Computed values

gas-phase ion-pair formation e⁻ + Si(OMe)2(OiPr) → Si(OMe)(OiPr)⁺ + OCH3⁻ + e⁻; CCSD(T)//ωB97X-D3(BJ) (remark: not checked against measurements); thermodynamic energy threshold E_thr at 0 K: 9.71 eV